According to r2SCAN+rVV10 with HSE06 band edges, P63mc AlN(11-20) on Pbcn Rh2O3(100) has a valence band offset ΔEv (positive if lower in Rh₂O₃) of -1.00 eV and a conduction band offset ΔEc (positive if lower in Rh₂O₃) of 2.08 eV.
At the r2SCAN+rVV10 with HSE06 band edges level, the F4̄3m LiAlSi(110)/F4̄3m CdSe(110) interface shows a valence band offset ΔEv (positive if lower in CdSe) of 1.48 eV and a conduction band offset ΔEc (positive if lower in CdSe) of 0.549 eV.